## amorphous Ge31Sb14Se55
HSE06 results
remark: a learned potential made the glass
theoretical gap without tail states: 1.92 eV

## a-As22Sb21Te34Se23
r2SCAN with HSE06's shift results
remark: a learned potential made the glass; this method failed a lab check: Tauc gap, between like materials
theoretical Tauc gap: 0.826 eV

## a-(SnO2)0.726(Ga2O3)0.19(ZnO)0.083
r2SCAN with HSE06's shift results
remark: a learned potential made the glass
theoretical Tauc gap: 2.49 eV
refractive index at 633 nm: 2.030

## amorphous Ge14Sb9Se60.8Te16.2
HSE06 results
remark: a learned potential made the glass
theoretical gap without tail states: 1.91 eV